Within r2SCAN on r2SCAN+rVV10 geometries, a surface Ir atom (bonded to O and 9 Ir, and to Cl of the adsorbate; 1.2 Å below the adsorbate-free surface's top heavy atom) beside reacted SOCl2 (split into ClOS (on Ir and O) and Cl (on Ir)) on Ir(111), with a quarter layer of O in fcc hollows (2×2) (coverage 0.98 per nm²) (remark: other products may be lower) is found to have a ground-state q_Bader(Ir) of 0.29 e and a QTAIM charge of Ir in the presence of the core hole, including the hole's charge of 0.12 e.